[rev-vdW-DF2] 1T-CrTe2, sheet, number of layers: 3: average nearest-neighbour interatomic distance = 2.684 Å, geometric thickness (center to center of the outermost atoms) = 15.45 Å, average interlayer spacing = 6.128 Å
[r²SCAN] MoNiAu2 [#99], (1 1 0) facet, t_film = 5.8 Å: average nearest-neighbour interatomic distance = 2.605 Å, vertical distance between the film's topmost and bottommost nuclei = 4.215 Å, shortest nearest-neighbor distance = 2.398 Å
[r²SCAN] NbCoP [#62], (0 1 0) facet, t_film = 5.4 Å: average nearest-neighbour interatomic distance = 2.312 Å, vertical distance between the film's topmost and bottommost nuclei = 3.798 Å, shortest nearest-neighbor distance = 2.160 Å
[HSE06] KLiS [P63/mmc], (11-20) surface, 6.2 Å film: average nearest-neighbour interatomic distance = 2.526 Å, vertical distance between the film's topmost and bottommost nuclei = 4.464 Å, shortest nearest-neighbor distance = 2.206 Å
[r²SCAN] CaPtSiGe2 [I4mm], (100) surface, 8.7 Å film: average nearest-neighbour interatomic distance = 2.569 Å, vertical distance between the film's topmost and bottommost nuclei = 7.000 Å, shortest nearest-neighbor distance = 2.334 Å
[r²SCAN] Ir5InGa4 [#123], (1 1 0) facet, t_film = 8.5 Å: average nearest-neighbour interatomic distance = 2.572 Å, vertical distance between the film's topmost and bottommost nuclei = 6.841 Å, shortest nearest-neighbor distance = 2.483 Å
[r²SCAN] TiVGe [I4/mmm], (001) surface, 6.9 Å film: average nearest-neighbour interatomic distance = 2.546 Å, vertical distance between the film's topmost and bottommost nuclei = 4.321 Å, shortest nearest-neighbor distance = 2.541 Å
[PBEsol] VRhAs, (100) film, approx. thickness 12 Å, Bi instead of the outermost As: average nearest-neighbour interatomic distance = 2.436 Å, geometric thickness (center to center of the outermost atoms) = 13.34 Å, distance from a substituted site to the nearest host atom in the film = 2.666 Å
[PBEsol] MnFe2PdNi2, (110) film, approx. thickness 7 Å, Pt instead of the outermost Mn: average nearest-neighbour interatomic distance = 2.437 Å, geometric thickness (center to center of the outermost atoms) = 5.890 Å, distance from a substituted site to the nearest host atom in the film = 2.539 Å
[PBEsol] Ni2AgSi, (110) film, about 8 Å thick, orientation given in the ordered crystal's axes, with copper in place of the outermost silver: average nearest-neighbour interatomic distance = 2.351 Å, geometric thickness (center to center of the outermost atoms) = 5.928 Å, distance from a substituted site to the nearest host atom in the film = 2.553 Å
[r²SCAN] SrMgPt2Si2 [P-3m1], (10-10) surface, 11.0 Å film: average nearest-neighbour interatomic distance = 2.566 Å, vertical distance between the film's topmost and bottommost nuclei = 9.598 Å, shortest nearest-neighbor distance = 2.266 Å
[r²SCAN] CoNiZnGe [#216], (1 1 0) facet, t_film = 4.0 Å: average nearest-neighbour interatomic distance = 2.456 Å, vertical distance between the film's topmost and bottommost nuclei = 2.523 Å, shortest nearest-neighbor distance = 2.412 Å
[r²SCAN] YRhZn [#189], (10-10) facet, t_film = 18.3 Å: average nearest-neighbour interatomic distance = 2.694 Å, vertical distance between the film's topmost and bottommost nuclei = 16.99 Å, shortest nearest-neighbor distance = 2.541 Å
[r²SCAN] YRhGe [#62], (1 1 0) facet, t_film = 5.4 Å: average nearest-neighbour interatomic distance = 2.552 Å, vertical distance between the film's topmost and bottommost nuclei = 4.431 Å, shortest nearest-neighbor distance = 2.346 Å
[r²SCAN] Mn3P [#63], (0 0 1) facet, t_film = 3.4 Å (remark: not the ground state): average nearest-neighbour interatomic distance = 2.405 Å, vertical distance between the film's topmost and bottommost nuclei = 2.006 Å, shortest nearest-neighbor distance = 2.349 Å
[r²SCAN] ZrTi2Mn [#123], (1 1 0) facet, t_film = 6.4 Å: average nearest-neighbour interatomic distance = 2.596 Å, vertical distance between the film's topmost and bottommost nuclei = 4.294 Å, shortest nearest-neighbor distance = 2.449 Å